MoMg$_3$O$_6$ in C2/m by r²SCAN -> formation energy -2.62 eV atom⁻¹
BaPtS3 in P63/mmc by PET-OMat-S (machine-learned potential) -> formation energy -0.98 eV atom⁻¹
Ta2FeCu in P4/mmm by PBEsol -> formation energy 0.02 eV atom⁻¹
Co$_3$CdRb$_4$F$_{12}$ in P1 by PBE+U -> formation energy -2.66 eV atom⁻¹
MoCuO$_4$ in Cmcm by WC (remark: doubtful: it includes the strain energy of another functional's geometry) -> formation energy -1.52 eV atom⁻¹ [experiment: MoCuO4 (P-1): formation enthalpy -226.6 kcal/mol]
GaAl4N5 in I4/m by r²SCAN -> formation energy -1.24 eV atom⁻¹
RuTi$_6$TeSe in P$\bar{6}$2c by HSE06 (remark: doubtful: it includes the strain energy of another functional's geometry) -> formation energy -0.60 eV atom⁻¹
TaMoS2Te2 in R3m by MACE-MPA-0 (machine-learned potential) (remark: doubtful: it includes the strain energy of another functional's geometry) -> formation energy -0.56 eV atom⁻¹
Au$_6$Si in R$\bar{3}$m by r²SCAN -> formation energy 0.14 eV atom⁻¹
TiSn2S5Se in Cm by PET-OMat-S+D3(BJ) (machine-learned potential) -> formation energy -0.74 eV atom⁻¹
NbTiSb in Pnma by MS0 -> formation energy -0.44 eV atom⁻¹
PtY$_2$ in Pnma by PBEsol -> formation energy -0.92 eV atom⁻¹